First-principles data

Experiment gives unstrained AgBr (Fm-3m) an electron mass of 0.287 m_e. r2SCAN predicts that AgBr (space group F-43m) (+0.5% biaxial strain in the (001) plane) has a mean electron mass of 0.24 electron masses.
PBE+D4 gives monoclinic Cu7 In1 O4 (space group C2/m, no. 12) a mean electron mass of 0.16 electron masses.
PBE gives BaSrZr2O6 (space group Fm-3m) (at 4 GPa) a mean electron mass of 0.50 electron masses.
LDA predicts that an isolated sheet of Ca1 Cl2 (+3% uniaxial strain in its plane, at right angles to a shortest lattice vector, other dimensions held) (remark: doubtful) has a mean electron mass of 0.97 electron masses.
PBEsol gives monoclinic As1 Ga4 P3 (space group Cm, no. 8) (+1.5% uniaxial strain along [010]) a mean electron mass of 0.08 electron masses.
PBE predicts that rhombohedral F12 Pd1 Pt1 Rb4 (space group R-3m, no. 166) has a mean electron mass of 5.00 electron masses.
PBEsol+U gives monoclinic Nb2 O10 Ta1 V1 (space group Pm, no. 6) (+2% uniaxial strain along [010], other dimensions held) (remark: doubtful: the differences between the cells may be largely numerical noise or rounding) a mean electron mass of 1.56 electron masses.
PBE+D3 predicts that a sheet of AuCl has a mean electron mass of 2.57 electron masses.
PBEsol predicts that monoclinic Ge3 O8 Si1 (space group C2/m, no. 12) has a mean electron mass of 0.28 electron masses.
WC gives orthorhombic Al4 As1 P3 (space group Amm2, no. 38) a mean electron mass of 0.30 electron masses.
LDA predicts that Mg2Cd3HgTe6 (space group Cm) has a mean electron mass of 0.06 electron masses.
rSCAN gives monoclinic Al6 As1 P2 Sb3 (space group Cm, no. 8) (+1.6% uniaxial strain along [001]) a mean electron mass of 0.15 electron masses.
PBEsol predicts that monoclinic F2 Fe1 O2 Sb1 (space group C2/c, no. 15) (-1% biaxial strain in the (100) plane) (remark: doubtful) has a mean electron mass of 6.39 electron masses.
PBEsol predicts that orthorhombic Al1 In2 N4 Y1 (space group Ama2, no. 40) (remark: doubtful: it relaxed to a cell whose proportions differ from the given one's by over 8%) has a mean electron mass of 0.13 electron masses.
PBE gives tetragonal Ca1 O7 Sr2 Zr2 (space group I4mm, no. 107) a mean electron mass of 0.54 electron masses.
LDA gives Mo2Se3Te (space group Imm2) (+3% biaxial strain in the (010) plane, other dimensions held) (remark: doubtful: the gap is so narrow that the bands may be inverted) a mean electron mass of 0.66 electron masses.